{"formula": "In2CO", "sg": "P3m1", "case": "N substituting for O, 1 in 9", "xc": "r2SCAN", "electronic density of states near the Fermi level (within about 0.4 eV) [states/eV per atom]": 0.159}